According to r²SCAN, SrOs2O6 (P63/mcm) (remark: doubtful: two programs disagree under PBEsol) has a ⟨d⟩ from the Os site to its 6 NNs of 1.955 Å.